periclase (MgO), Ar interstitial, atoms exchanged with reservoirs of the pure elements by r2SCAN with HSE06 band edges (remark: a lower state may be missing; not checked against measurements) -> formation energy with Fermi level in mid gap 12.57 eV, most stable charge with Fermi level in mid gap 0.00 e
bare C54-TiSi2(001), reaction RuCpEt(CO)2 → C9H9O2Ru* + H* (by C-H scission; RuCpEt(CO)2 = dicarbonyl(cyclopentadienyl)(ethyl)ruthenium), 1.57 nm² cell, gas at 10 Pa by transition-state theory on rev-vdW-DF2//r2SCAN+rVV10 (remark: this method missed its lab check on sticking probabilities; the product is barely a minimum; the slab has a lower form; with estimated vibrations) -> log10 of the reverse rate constant in s⁻¹ (250 °C) 13.0
gas-phase electron-impact dissociative ionization NbOCl₃ + e⁻ → Cl⁺ + NbOCl₂ + 2e⁻ by CCSD(T)//ωB97X-D3(BJ) (remark: not checked against measurements; some of this molecule's thresholds have a large triples correction) -> thermochemical threshold energy at 0 K 17.36 eV
N vacancy with added 2 H near the interface of Si3N4 on Si(001), 0.1 Å from interface 1 on the Si side by HSE06 (remark: one site in one model) -> net spin moment (charge state 0) 1 μB, largest Hirshfeld spin of one atom, on Si (charge state 0) 0.49 μB
Si(100)-(2×1), with one H on each dimer atom, reaction Si-H* + HfCl4 → Si-HfCl3* + HCl (ligand exchange on a hydrogen-ended surface), 1.18 nm² cell by rev-vdW-DF2//r2SCAN+rVV10 (remark: not checked against measurements) -> activation barrier (from the adsorbed state) 1.64 eV, transition-state energy (relative to the separated reactants) 1.22 eV, reverse barrier (from the adsorbed products) 0.21 eV, overall barrier (largest rise from any state to a later one, desorption included) 1.77 eV
Sb in place of one Ta atom in the top plane of the Ta(110) surface by RPBE on rescaled rev-vdW-DF2 geometries (remark: the same calculation in rev-vdW-DF2 missed its lab check on pure metals) -> substitution energy (Sb taken from gaseous SbH3 minus 3/2 H2, Ta returned to solid Ta) -2.70 eV, segregation energy (from the like site 4.6 Å deep, negative if this site is favored) -1.57 eV
MoO2Cl2 adsorbed on bare rutile TiO2(110), coverage 0.87 per nm², intact by HSE06-D3//r2SCAN+rVV10 (remark: not checked against measurements; depends on the slab's thickness; at best metastable, as a reacted form is lower in r2SCAN+rVV10) -> adsorption energy (negative if bound) -1.70 eV
amorphous HfO₂ sandwiched between two W(110) electrodes, mean line of the regular O atoms 3 to 5.5 Å from the metal in the amorphous HfO2 in a stack by LAK ΔSCF on r2SCAN geometries (remark: one small model of the interface; the stack has a lower, rebuilt form; the oxide's binding energies are probably too high) -> core-level O 1s binding energy (from the Fermi level, calibrated to one measured line) 530.71 eV
elementary step SiH₂I₂* → SiHI₂* + H* on the Si termination of tetragonal MoSi₂(112) at 12.1 nm⁻² O precoverage, slab area 1.24 × 10⁻¹⁴ cm² per cell by rev-vdW-DF2 (remark: not checked against measurements; the surface itself rearranges; the layer has a lower arrangement that the search missed; may include a further rebuilding of the surface) -> reaction energy (each species adsorbed separately) -0.40 eV
Ba-doped SrTiO₃ perovskite (1 Ba replacing Sr per 4 f.u.), (001) film at -2% biaxial strain, space group Cmm2 by PBEsol (remark: not checked against measurements; for one orientation of the dopants) -> lowest zone-center optical phonon (20-atom cell, no LO-TO splitting) 58 cm-1, highest zone-center optical phonon (20-atom cell, no LO-TO splitting) 837 cm-1
monoclinic InGaZnO₄ (No. 10), defect pair of a F interstitial and a F interstitial, Ga and Zn ordered in rows, charge -1, spin 1/2, about Cs symmetry, nucleus: O with 2 Ga at 1.91 Å and 1 Zn at 2.24 Å, part of the defect and with the most spin by r2SCAN on HSE06 geometries (remark: this charge is never the stable one; in a test radical the isotropic part was over 25% off the all-electron value) -> isotropic ¹⁷O hyperfine coupling a -87.2 MHz, axial ¹⁷O hyperfine coupling b (A∥ = a + 2b) -110 MHz
gas-phase reaction Si3H8 → SiH3SiSiH3 + H2 by ωB97M-V//PBE0-D3(BJ) (remark: not checked against measurements) -> reaction enthalpy at 298 K 223.6 kJ/mol
the gas-phase dissociation PtCl → Pt + Cl by ωB97M-V//ωB97X-D3(BJ) (remark: not checked against measurements; a ground state's spin is unsure) -> bond dissociation energy at 0 K 3.41 eV
formation of WBr₄⁺ by gas-phase elimination of atomic O from the rearranged molecular ion WOBr₄⁺ by ωB97M-V//ωB97X-D3(BJ) (remark: not checked against measurements) -> dissociation energy at 0 K 4.23 eV
β-Si3N4(0001) with 6.0 NH2 and 6.0 NH per nm², O atom (in C8H8O2Ru; bonded to C; one of 2 alike) of the adsorbed product of the step Ru(chd)(CO)3 → Ru(chd)(CO)2* + CO (chd = 1,3-cyclohexadiene), coverage 0.67 per nm² by HSE06 ΔSCF on r2SCAN+rVV10 geometries (remark: its lab check passed, but had no case like this; the product may have lower forms) -> core-level O 1s binding energy (from the vacuum level of the adsorbate-free surface, calibrated to one measured line) 536.82 eV
the reactant complex of the gas-phase protolysis ScCl3 + (CH3)2NNH2 → Sc(CH3N(CH3)NH)Cl2 + HCl, singlet by ωB97M-V//ωB97X-D3(BJ) (remark: not checked against measurements) -> enthalpy at 298 K relative to the separated reactants -179.5 kJ/mol
Pca2₁ HfO₂ with 3.12% Ba on cation sites, compensated by vacancies on 1.56% of O sites, (001) layer under equibiaxial strain of +2%, one Hf₃₁BaO₆₃ special quasi-random cell, domain-wall-free switching with interchange of spacer and polar sublayers by r²SCAN (remark: not checked against measurements) -> switching barrier 17.8 meV per formula unit, energy of the reversed state relative to the start, with the dopants left in place 16.3 meV per formula unit, spontaneous polarization (half the charge switched along c) 38.4 μC/cm²
gas-phase reaction As(OMe)3 → As(OMe)2 + OMe by PBE0-D3(BJ) (remark: not checked against measurements) -> bond dissociation enthalpy at 298 K 304.7 kJ/mol, reaction entropy at 298 K and 1 bar 172 J/(mol K)
gas-phase reaction GaCpCl2 → GaCpCl + Cl by ωB97M-V//PBE0-D3(BJ) (remark: not checked against measurements) -> bond dissociation enthalpy at 298 K 401.3 kJ/mol, Gibbs energy of reaction at 298 K and 1 bar 358 kJ/mol, Gibbs energy of reaction at 500 K and 1 bar 328 kJ/mol, Gibbs energy of reaction at 700 K and 1 bar 299 kJ/mol
HF₂⁻ attack on a Ge(SiH₃)(OH)₂-SiH₃ cluster representing SiGe with Ge–Si bond rupture in aqueous medium, direct mechanism with no adduct intermediate, 4 additional explicit waters, etchant concentration 1 mol/L by ωB97M-V/SMD//B3LYP-D4 (remark: this method missed its lab check) -> Gibbs energy of the reactant complex relative to the separated reactants (25 °C) 13.3 kJ/mol, Gibbs energy of the first transition state relative to the separated reactants (Ge-F forms and Ge-Si breaks, 25 °C) 132.2 kJ/mol, Gibbs energy of the intermediate relative to the separated reactants (with the bond broken and a new group on the center, 25 °C) 124.6 kJ/mol, Gibbs energy of the second transition state relative to the separated reactants (2 H transfers, 25 °C) 133.4 kJ/mol, Gibbs energy of the product complex relative to the separated reactants (25 °C) -29.0 kJ/mol
dissociative electron attachment to gas-phase Sn(SiCl₃)Cl₃ forming SiCl₃⁻ and SnCl₃ by PBE0-D3(BJ)//ωB97X-D3(BJ) (remark: not checked against measurements) -> thermochemical threshold energy at 0 K -0.28 eV
SiO₂/4H-SiC(11-20), Si atom (bonded to 3 O at 1.60 to 1.85 Å and 1 C at 1.82 Å; 2.7 Å from the defect's centre; 0.6 Å into the amorphous SiO2 from the interface) at an O vacancy (charge +1; spin moment 1 μB; 0.6 Å into the amorphous SiO2 from the interface) in a stack by r2SCAN ΔSCF on HSE06 geometries (remark: atoms' shifts narrowly missed their lab check; one small model of the interface; the mean of any spin-split line; the frozen core made Si's shifts 12% too large in test molecules) -> core-level Si 2p binding-energy shift (relative to the same atom without the defect) 1.32 eV
an antiparallel bilayer of ZrSe2 in AbC AcB stacking, at -2% biaxial strain, sites lettered from the bottom, anions in capitals by HSE06-D3(BJ) on r2SCAN+rVV10 geometries (remark: not checked against measurements) -> electrostatic potential step (vacuum above minus below) 68.9 mV
amorphous SiO₂ film surface with an areal OH density of 4.1/nm², reaction [C4H12NSi]* + Mo(C6H6)2 → [C4H12NSi]Mo(C6H6)* + C6H6 at a full inhibitor layer of bis(dimethylamino)dimethylsilane (bound by SiMe2(NMe2)2 + H* → SiC4H12N* + C2H7N; 2.1 per nm²), 1.45 nm² of surface per supercell by ωB97M-V//r2SCAN+rVV10 (remark: not checked against measurements; a structure isn't fully relaxed; from a constrained structure, not a true saddle; one patch of a glass that a learned potential made; the slab has a lower form) -> transition-state energy (relative to the separated reactants) 0.96 eV